Calculated properties

Within DLPNO-CCSD(T)/CBS//B3LYP-D4 plus ωB97M-V/SMD solvation, the aqueous reaction H2O + B(OH)2(NHSiH3) → SiH3(NH2) + B(OH)3 (undissociated molecules at 1 mol/L in pure water, no explicit solvent) (remark: checked against only a few measurements) is found to have a free energy of reaction ΔGr (T = 25 °C) of -24.3 kJ/mol.
the aqueous-phase reaction between Si(CH₃)₃(OSiF₃) and H₃PO₄ giving SiF₃(OP(O)(OH)₂) and Si(OH)(CH₃)₃ (undissociated solutes at 1 mol L⁻¹ in pure water, no explicit solvent molecules) was studied in ωB97M-V/SMD//B3LYP-D4 (remark: checked against only a few measurements), where its free energy of reaction ΔGr (T = 25 °C) equals 36.5 kJ/mol and its ΔrE (electronic) equals 38.4 kJ/mol.
the aqueous-phase reaction between HCl and SiF₃(OSiH₃) forming SiF₃Cl and SiH₃(OH) (undissociated solutes at 1 mol L⁻¹ in pure water, no explicit solvent molecules) was studied in ωB97M-V/SMD//B3LYP-D4 (remark: checked against only a few measurements), where its free energy of reaction ΔGr (T = 25 °C) equals 33.2 kJ/mol and its ΔrE (electronic) equals 34.1 kJ/mol.
Within ωB97M-V/SMD//B3LYP-D4, the aqueous-phase reaction between H₂O₂ and GeH(OH)(GeH₃)₂ forming H₂O and GeH(OOH)(GeH₃)₂ (undissociated solutes at 1 mol L⁻¹ in pure water, no explicit solvent molecules) (remark: checked against only a few measurements) is found to have a free energy of reaction ΔGr (T = 25 °C) of 4.1 kJ/mol and a ΔrE (electronic) of -8.0 kJ/mol.
the aqueous reaction H15FSi10 (SMILES F[Si]12[SiH2][SiH]3[SiH2][SiH]([SiH2][SiH]([SiH2]3)[SiH2]1)[SiH2]2) + H2O → H17FOSi10 (SMILES O[Si]1(F)[SiH2][SiH]2[SiH2][SiH]([SiH3])[SiH2][SiH]([SiH2]2)[SiH2]1) (undissociated solutes at 1 mol L⁻¹ in pure water, no explicit solvent molecules) was studied in ωB97M-V/SMD//B3LYP-D4 (remark: checked against only a few measurements), where its free energy of reaction ΔGr (T = 25 °C) equals -60.0 kJ/mol and its ΔrE (electronic) equals -82.3 kJ/mol.
the exchange reaction Si(OSiH₃)₃(OP(O)(OH)₂) + H₂O → Si(OH)(OSiH₃)₂(OP(O)(OH)₂) + SiH₃(OH) in aqueous medium (undissociated solutes at 1 mol L⁻¹ in pure water, no explicit solvent molecules) was studied in ωB97M-V/C-PCM//B3LYP-D4 (remark: checked against only a few measurements), where its free energy of reaction ΔGr (T = 25 °C) equals 1.4 kJ/mol.
the aqueous-phase reaction between H₂O and In(OH)₂(PH₂)(H₂O) forming PH₃ and In(OH)₃(H₂O) (undissociated solutes at 1 mol L⁻¹ in pure water, no explicit solvent molecules) was studied in ωB97M-V/C-PCM//B3LYP-D4 (remark: checked against only a few measurements), where its free energy of reaction ΔGr (T = 25 °C) equals 24.3 kJ/mol.
the aqueous reaction H2O + SiH(GeH3)(SiH3)2 → Si(OH)(GeH3)(SiH3)2 + H2 (undissociated molecules at 1 mol/L in pure water, no explicit solvent) was studied in PBE0-D3(BJ)/SMD//B3LYP-D4 (remark: checked against only a few measurements), where its free energy of reaction ΔGr (T = 25 °C) equals -28.5 kJ/mol.
the aqueous-phase reaction between H₂O₂ and SiH(OH)(AsH₂)(SiH₃) forming H₂O and Si(OH)₂(AsH₂)(SiH₃) (undissociated solutes at 1 mol L⁻¹ in pure water, no explicit solvent molecules) was studied in PBE0-D3(BJ)/SMD//B3LYP-D4 (remark: checked against only a few measurements), where its free energy of reaction ΔGr (T = 25 °C) equals -428.6 kJ/mol.
Within r²SCAN-D4/SMD//B3LYP-D4, the aqueous-phase reaction between CH₃C(O)OOH and GeF₃(GeH₃) forming CH₃COOH and GeF₃(OGeH₃) (undissociated solutes at 1 mol L⁻¹ in pure water, no explicit solvent molecules) (remark: checked against only a few measurements) is found to have a free energy of reaction ΔGr (T = 25 °C) of -321.0 kJ/mol.
Within r²SCAN-D4/SMD//B3LYP-D4, the aqueous reaction HF + GeH(GeH3)3 → GeF(GeH3)3 + H2 (undissociated molecules at 1 mol/L in pure water, no explicit solvent) (remark: checked against only a few measurements; the continuum hydrates HF too weakly) is found to have a free energy of reaction ΔGr (T = 25 °C) of -29.7 kJ/mol.
Within LC-ωPBE-D3(BJ)/SMD//B3LYP-D4, the aqueous-phase reaction between CH₃C(O)OOH and Si(OH)(GeH₃)₂(SiH₃) forming CH₃COOH and Si(OH)(GeH₃)₂(OSiH₃) (undissociated solutes at 1 mol L⁻¹ in pure water, no explicit solvent molecules) (remark: checked against only a few measurements) is found to have a free energy of reaction ΔGr (T = 25 °C) of -512.0 kJ/mol.
Within ωB97M-V/SMD//B3LYP-D4, the aqueous-phase reaction between HF and Si(OH)(SiH₃)₃ forming SiF(OH)(SiH₃)₂ and SiH₄ (undissociated solutes at 1 mol L⁻¹ in pure water, no explicit solvent molecules) (remark: checked against only a few measurements; the continuum hydrates HF too weakly) is found to have a free energy of reaction ΔGr (T = 25 °C) of -133.3 kJ/mol and a ΔrE (electronic) of -126.2 kJ/mol.
the aqueous reaction H2O + Ga(OH)2(OGa(OH)2(H2O))(H2O) → Ga(OH)3(H2O) + Ga(OH)3(H2O) (undissociated solutes at 1 mol L⁻¹ in pure water, no explicit solvent molecules) was studied in DLPNO-CCSD(T)/CBS//B3LYP-D4 plus ωB97M-V/SMD solvation (remark: checked against only a few measurements), where its free energy of reaction ΔGr (T = 25 °C) equals 33.5 kJ/mol.
the aqueous reaction H2O + SiH2(GeH3)2 → SiH(OH)(GeH3)2 + H2 (undissociated molecules at 1 mol/L in pure water, no explicit solvent) was studied in r²SCAN-D4/SMD//B3LYP-D4 (remark: checked against only a few measurements), where its free energy of reaction ΔGr (T = 25 °C) equals -49.0 kJ/mol.
Within r²SCAN-D4/SMD//B3LYP-D4, the aqueous reaction H3PO4 + In(OH)2(OGa(OH)2(H2O))(H2O) → P(O)(OH)2(OIn(OH)2(H2O)) + Ga(OH)3(H2O) (undissociated solutes at 1 mol L⁻¹ in pure water, no explicit solvent molecules) (remark: checked against only a few measurements) is found to have a free energy of reaction ΔGr (T = 25 °C) of -6.0 kJ/mol.
Within LC-ωPBE-D3(BJ)/SMD//B3LYP-D4, the solution reaction H₂O + Si(OH)₃(OBF(OH)) → BF(OH)₂ + Si(OH)₄ (solvent: water) (undissociated solutes at 1 mol L⁻¹ in pure water, no explicit solvent molecules) (remark: checked against only a few measurements) is found to have a free energy of reaction ΔGr (T = 25 °C) of -11.0 kJ/mol.
Within ωB97M-V/C-PCM//B3LYP-D4, the aqueous-phase reaction between H₂O₂ and GeH(OH)₃ forming H₂O and Ge(OH)₄ (undissociated solutes at 1 mol L⁻¹ in pure water, no explicit solvent molecules) (remark: checked against only a few measurements) is found to have a free energy of reaction ΔGr (T = 25 °C) of -370.6 kJ/mol.
Within ωB97M-V/SMD//B3LYP-D4, the aqueous-phase reaction between HF and SiF₂(OH)₂ forming H₂O and SiF₃(OH) (undissociated solutes at 1 mol L⁻¹ in pure water, no explicit solvent molecules) (remark: checked against only a few measurements; the continuum hydrates HF too weakly) is found to have a free energy of reaction ΔGr (T = 25 °C) of -19.9 kJ/mol and a ΔrE (electronic) of -29.2 kJ/mol.
the aqueous reaction SiHF2(SiH3) + H2O2 → SiHF2(OSiH3) + H2O (undissociated molecules at 1 mol/L in pure water, no explicit solvent) was studied in DLPNO-CCSD(T)/CBS//B3LYP-D4 plus ωB97M-V/SMD solvation (remark: checked against only a few measurements), where its free energy of reaction ΔGr (T = 25 °C) equals -564.0 kJ/mol.
the aqueous-phase reaction between H₂O and GeH(GeH₃)₃ forming H₂ and Ge(OH)(GeH₃)₃ (undissociated solutes at 1 mol L⁻¹ in pure water, no explicit solvent molecules) was studied in r²SCAN-D4/SMD//B3LYP-D4 (remark: checked against only a few measurements), where its free energy of reaction ΔGr (T = 25 °C) equals 3.7 kJ/mol.
the reaction H₃PO₄ + InCl₂(PH₂)(H₂O) → P(O)(OH)₂(OInCl₂(H₂O)) + PH₃ in aqueous solution (undissociated solutes at 1 mol L⁻¹ in pure water, no explicit solvent molecules) was studied in r²SCAN-D4/SMD//B3LYP-D4 (remark: checked against only a few measurements), where its free energy of reaction ΔGr (T = 25 °C) equals -6.6 kJ/mol.
the forward reaction of the aqueous equilibrium H₂O + [BF₂(OH)₂]⁻ ⇌ HF + [BF(OH)₃]⁻ (undissociated solutes at 1 mol L⁻¹ in pure water, no explicit solvent molecules) was studied in DLPNO-CCSD(T)/CBS//B3LYP-D4 plus ωB97M-V/SMD solvation (remark: ωB97M-V favors borates' fluorination far too much, to judge by measurements; the continuum hydrates HF too weakly), where its free energy of reaction ΔGr (T = 25 °C) equals 53.7 kJ/mol.
Within ωB97M-V/C-PCM//B3LYP-D4, the aqueous reaction HF + Si(OH)3(OP(O)(OH)2) → P(O)F(OH)2 + Si(OH)4 (undissociated molecules at 1 mol/L in pure water, no explicit solvent) (remark: checked against only a few measurements) is found to have a free energy of reaction ΔGr (T = 25 °C) of -10.0 kJ/mol.
the aqueous-phase reaction between CH₃C(O)OOH and SiHF₂(SiH₃) forming CH₃COOH and SiHF₂(OSiH₃) (undissociated solutes at 1 mol L⁻¹ in pure water, no explicit solvent molecules) was studied in ωB97M-V/C-PCM//B3LYP-D4 (remark: checked against only a few measurements), where its free energy of reaction ΔGr (T = 25 °C) equals -556.1 kJ/mol.
the aqueous-phase reaction between H₂O₂ and Ge(GeH₃)₄ forming H₂O and Ge(GeH₃)₃(OGeH₃) (undissociated solutes at 1 mol L⁻¹ in pure water, no explicit solvent molecules) was studied in ωB97M-V/SMD//B3LYP-D4 (remark: checked against only a few measurements), where its free energy of reaction ΔGr (T = 25 °C) equals -328.9 kJ/mol and its ΔrE (electronic) equals -340.6 kJ/mol.
the aqueous reaction CH3C(O)OOH + Si(OH)3(AsH2) → CH3COOH + Si(OH)3(OAsH2) (undissociated molecules at 1 mol/L in pure water, no explicit solvent) was studied in ωB97M-V/C-PCM//B3LYP-D4 (remark: checked against only a few measurements), where its free energy of reaction ΔGr (T = 25 °C) equals -391.2 kJ/mol.
the aqueous-phase reaction between HBr and GaCl₂(NH₂)(H₂O) forming NH₃ and GaBrCl₂(H₂O) (undissociated solutes at 1 mol L⁻¹ in pure water, no explicit solvent molecules) was studied in DLPNO-CCSD(T)/CBS//B3LYP-D4 plus ωB97M-V/SMD solvation (remark: checked against only a few measurements), where its free energy of reaction ΔGr (T = 25 °C) equals -11.9 kJ/mol.
the aqueous reaction H2O + [SiH2(BH3)(SiH2OH)]⁻ → SiH2(OH)2 + [SiH3(BH3)]⁻ (undissociated molecules at 1 mol/L in pure water, no explicit solvent) was studied in PBE0-D3(BJ)/SMD//B3LYP-D4 (remark: checked against only a few measurements), where its free energy of reaction ΔGr (T = 25 °C) equals -93.5 kJ/mol.
the aqueous-phase reaction between H₂O and SiH(OH)₂(GeH₃) forming SiH(OH)₃ and GeH₄ (undissociated solutes at 1 mol L⁻¹ in pure water, no explicit solvent molecules) was studied in LC-ωPBE-D3(BJ)/SMD//B3LYP-D4 (remark: checked against only a few measurements), where its free energy of reaction ΔGr (T = 25 °C) equals -104.4 kJ/mol.
the aqueous-phase reaction between H₂O₂ and SiH₂(SiH₃)₂ forming SiH₂(OOH)(SiH₃) and SiH₄ (undissociated solutes at 1 mol L⁻¹ in pure water, no explicit solvent molecules) was studied in PBE0-D3(BJ)/SMD//B3LYP-D4 (remark: checked against only a few measurements), where its free energy of reaction ΔGr (T = 25 °C) equals -34.0 kJ/mol.
the aqueous-phase reaction between HF and SiF(OH)₂(OSiF₃) forming SiF₄ and SiF(OH)₃ (undissociated solutes at 1 mol L⁻¹ in pure water, no explicit solvent molecules) was studied in r²SCAN-D4/SMD//B3LYP-D4 (remark: checked against only a few measurements; the continuum hydrates HF too weakly), where its free energy of reaction ΔGr (T = 25 °C) equals -19.0 kJ/mol.